Calculated properties

- amorphous Al2O3, reaction Al-O + HBr → Al-Br + H-O of one molecule with one Al-O bond, at one 1.79 Å bond picked as typical, with the attacked Al bonded to 4 O, and the leaving O to 3 Al at angles of 125° and 134° to the bond: PBE0-D3(BJ) on r²SCAN+rVV10 geometries (remark: a learned potential made the glass; the molecule falls apart with no barrier) calculated product-state energy gap of the cell at the Gamma point 5.72 eV
- amorphous phase of La2Si2O7, reaction La-O + H2O → La-OH + H-O of one molecule with one La-O bond, one site selected for a low-lying product, d(La–O) = 2.36 Å, ∠La–O–La = 109° and 110° involving this bond, attacked La with 7 O neighbors, leaving O with 3 La: PBE0-D3(BJ) on r²SCAN+rVV10 geometries (remark: a learned potential made the glass) calculated E_g (Γ point, unreacted cell without the molecule) 6.59 eV
- a-SiOCN containing 11 at.% H (Si40O40N18C10H14 cell), reaction Si-N + H2 → Si-H + H-N of one molecule with one Si-N bond, for one 1.73 Å Si–N bond chosen for a low-energy transition state, attacked Si bonded to 2 O, 1 N and 1 C, leaving N bonded to 3 Si at 107° and 135° to that bond: PBE0-D3(BJ) on r²SCAN+rVV10 geometries (remark: the glass is a bond-switching model) calculated E_g (Γ point, unreacted cell without the molecule) 6.67 eV, calculated Γ-point band gap of the supercell in the pre-reaction complex 6.75 eV
- amorphous Si36N22C28H54 (SiCN:H, [H] = 39 at.%), reaction Si-N + HBr → Si-Br + H-N of one molecule with one Si-N bond, one representative bond, length 1.77 Å, reacting Si center with 1 N and 3 C neighbors, departing N with 3 Si at 113° and 119° relative to the bond: PBE0-D3(BJ) on r²SCAN+rVV10 geometries (remark: the glass is a bond-switching model; the molecule is no longer intact at the start) calculated Γ-point band gap of the supercell in the pre-reaction complex 5.31 eV